DFT results

Ti6AlPb [P-3m1] by optB88-vdW (remark: doubtful: it includes the strain energy of another functional's geometry) => E_f -0.13 eV atom⁻¹
argyrodite Li₆PO₅Br, neutral O-site vacancy (V_O) (6-fold site), 52-atom host supercell by HISS => calculated width of the largest electronic gap close to EF 4.656 eV, calculated energy of the lowest unoccupied state relative to the highest occupied state 3.557 eV
Rb₂KOCl [Cmcm, #63] by AM05 => mh* (harmonic average over directions) 3.889 m₀
Pb₂CdS₃(100) slab [Immm, #71], 4.0-Å-thick slab by WC => calculated band gap 1.88 eV
NbVInC [P-3m1], Ga substituting for In, 25% Ga by r2SCAN => DOS near EF (about ±0.4 eV) 0.539 states/eV per atom
Mg2Pb3Se3TeS [Imm2] by LDA (remark: doubtful: it includes the strain energy of another functional's geometry) => E_f -0.71 eV atom⁻¹
AgCuHgGeSe₄ [I-4, #82], In on the Hg site (In_Hg), 1-in-4 replacement by vdW-DF3-opt1 (remark: doubtful: it includes the strain energy of another functional's geometry) => ΔE_sub -0.44 eV
Ti₂FePtSb₂(110) slab [I-42d, #122], 8.5-Å-thick slab by r2SCAN => conduction band minimum below the vacuum level 4.11 eV
LaRh₂NiGa₄ [R-3m, #166], neutral La-site vacancy (V_La), 32-atom host supercell by HSE06 => DOS near EF (about ±0.4 eV) 0.346 states/eV per atom
L21 FeCo₂Ga, Sb on the Co site (Sb_Co), 1-in-16 replacement by r2SCAN => ΔE_sub 2.82 eV
Ta₂MoO₆(001) slab [P4₂/mnm, #136], 4.3-Å-thick slab by SCAN+rVV10 (remark: doubtful: it includes the strain energy of another functional's geometry) => surface formation energy 2.43 J/m²
MgHf₂C [P6₃/mmc, #194] by r2SCAN => DOS near EF (about ±0.4 eV) 0.584 states/eV per atom
Co2AuCuSn4 [P-3m1], (10-10) surface, 10.5 Å film by HSE06 => calculated band gap 0.00 eV
NiSeS [R-3m, #166], freestanding sheet, 1-layer by LDA => calculated band gap 0.00 eV
MgZn₃SSe₃(11-20) slab [P3m1, #156], 9.9-Å-thick slab by PBEsol => surface formation energy 0.37 J/m²
Y₃BiO₃ [P-1, #2], P on the O site (P_O) (site 3 of 3), 1-in-12 replacement by r2SCAN => a 3.866 Å, lattice parameter b 6.916 Å, c-axis length 10.87 Å, average bond length at the dopant site (4 nearest neighbors) 2.674 Å, relative change in mean atomic volume 3.987 %